Calculated properties

AlN₃ [C2]
functional: HSE06
computed band gap: 1.85 eV

KBe₄P₃ [P4̄3m]
functional: HSE06
computed band gap: 0.00 eV

CrIrGa [P-62m]
functional: r²SCAN
computed band gap: 0.00 eV

BaFe₂O₃(OH)₂·9H₂O [P1̄]
functional: r²SCAN+U+rVV10
computed band gap: 3.39 eV

GdBrCl [P6₃mc]
functional: HSE06
computed band gap: 1.45 eV

CaCdSe₂ [Pnma]
functional: r²SCAN
computed band gap: 1.63 eV

AgSnTe₂ [Pmmn]
functional: HSE06
computed band gap: 0.00 eV

Cs₂₄Al₂Si₂Sb₆P₆Te [P3̄]
functional: r²SCAN
computed band gap: 0.36 eV